First-principles data

compound & space group & system & functional & remark & VBM depth below vacuum [eV] \\
\hline
Li$_2$BaSrSb$_2$(11$\bar{2}$0) & P$\bar{3}$m1, trigonal & 4.8-Å-thick slab & PBEsol & - & 3.14 \\
Mg$_2$SeI$_2$ & R$\bar{3}$m, rhombohedral & two-dimensional structure, 3-layer & rev-vdW-DF2 & - & 6.28 \\
Cu$_2$HgGeS$_3$Te(010) & Cm, monoclinic & 4.0-Å-thick slab & rev-vdW-DF2 & - & 5.81 \\
Mo3S2Se4 & Cm & sheet, 1 layer & LDA & doubtful & 5.59 \\
BaCeN2 & P63/mmc & (11-20) surface, 7.3 Å film & HSE06 & - & 2.30 \\
Bi$_2$AsS$_2$(010) & C2/m, monoclinic & 6.1-Å-thick slab & r2SCAN & - & 5.17 \\
SrLaCuTe$_3$(010) & P2$_1$/m, monoclinic & 4.4-Å-thick slab & HSE06 & - & 5.64 \\
CaSn$_2$Te$_3$(10$\bar{1}$0) & P$\bar{3}$m1, trigonal & 11.6-Å-thick slab & TASK & - & 4.83 \\
RbHgF$_2$Br(110) & P2$_1$/m, monoclinic & 15.6-Å-thick slab & HISS & - & 8.18 \\
K$_2$NaIrH$_6$(110) & Fm$\bar{3}$m, cubic & 11.3-Å-thick slab & PBEsol & - & 4.18 \\
In2Al3Sb5 & I-4m2 & (100) surface, 6.7 Å film & HISS & - & 5.29 \\
RbTlO(110) & C2/m, monoclinic & 10.6-Å-thick slab & r2SCAN & - & 2.96 \\